Simulation summary

## beta-aluminum titanate (Cmcm), (100) surface, Al2TiO5-terminated, with Al2TiO5 beneath, from the bulk band edges
HSE06 results
conduction band minimum below the vacuum level: 2.7 eV